Simulation summary

formula, symmetry, functional, WF [eV]
Hf2CO (110), Fd-3m, r2SCAN, 3.84